SiGe5P6, ultrathin sheet by revTPSS (remark: doubtful: the result may have an error that comes from the set-up or the analysis) => CBM depth below vacuum 4.03 eV
InAs, (110) film, about 13 Å thick by r2SCAN => ionization potential (IP) 5.09 eV
GeTi3O8 (space group C2/m), neutral germanium vacancy (V(Ge)), 48-atom supercell, referenced to the pure elements by r2SCAN => energy of formation 11.37 eV
calcite-type ScBO3 (space group R-3c), Sn substituting for Sc, 25% Sn by PBE => calculated widest band gap in the vicinity of the Fermi level 2.317 eV, calculated highest occupied to lowest unoccupied eigenvalue gap 0.000 eV
MoSTe, sheet by SCAN (remark: doubtful) => CBM depth below vacuum 3.28 eV
MgZn2O3 (space group C2/m), neutral zinc vacancy (V(Zn)) (site 2 of 2), supercell size: 24 atoms by LDA (remark: doubtful: the moment doesn't fit the electron count, so bands are partly filled on this k-mesh) => total spin moment per cell 1.002 μ_B, largest local spin magnetic moment μ_spin 0.087 μ_B
CuSnF6 (space group P-1), neutral Cu vacancy, 32-atom cell, from the pure elements by PBEsol => energy of formation 4.32 eV
In2S3 (space group R-3c), (0001) surface, 11.9 Å film by PBEsol => CBM depth below vacuum 5.85 eV